Simulation summary

cubic TiFeCoGe [#216] / r²SCAN+rVV10 / density of states N(E) averaged over approximately E_F ± 0.2 eV: 0.451 states/eV per atom / mean magnitude of the group velocity on the Fermi surface: 2.734 10⁵ m/s / spin polarisation near the Fermi level: 85.07 % / maximum site-projected spin moment: 0.874 μ_B
hexagonal Zr2CdC [#194] / r²SCAN / density of states N(E) averaged over approximately E_F ± 0.2 eV: 0.600 states/eV per atom
hexagonal Nb4HgAlC2 [#187] / PBEsol / density of states N(E) averaged over approximately E_F ± 0.2 eV: 0.386 states/eV per atom
tetragonal MgCoCu2B [#123] / SCAN / density of states N(E) averaged over approximately E_F ± 0.2 eV: 0.569 states/eV per atom